Compound & Space group & Method & Shear modulus of elasticity [GPa] & E [GPa] \\
\hline
intermetallic HgPb$_4$ & #87 & r²SCAN & 7 & 21 \\
Li2Cd2O3 & C2/m & r²SCAN & 40 & 102 \\
ruthenium niobium oxide RuNbO$_4$ & #109 & r²SCAN & 100 & 265 \\
magnesium tungsten oxide Mg$_3$WO$_6$ & #14 & r²SCAN & 90 & 228 \\
Ba2VSi2O8 & P4bm & r²SCAN+U & 44 & 114 \\
AgSbTe & #62 & r²SCAN+rVV10 & 9 & 26 \\
MgPt2Ge & Cmcm & r²SCAN+rVV10 & 49 & 131 \\
Cu2HgSnTe4 & I-42m & GGA-PBEsol & 20 & 52 \\
ordered Hg$_{0.2}$Cd$_{0.8}$O & #87 & r²SCAN & 43 & 118 \\
FeV2O6 & C2/c & r²SCAN+U & 18 & 49 \\
scandium indium telluride ScInTe$_3$ & #36 & r²SCAN+rVV10 & 14 & 36 \\
barium strontium oxide BaSr$_5$O$_6$ & #12 & r²SCAN+rVV10 & 56 & 139 \\
scandium telluride ScTe & #194 & GGA-PBEsol & 34 & 87 \\
intermetallic Ca$_2$Pt$_3$Al$_9$ & #63 & r²SCAN & 86 & 207 \\
tantalum cobalt boride TaCoB$_2$ & #62 & GGA-PBEsol & 192 & 480 \\
silver mercury iodide Ag$_3$HgI$_3$ & #12 & r²SCAN+rVV10 & 4 & 11 \\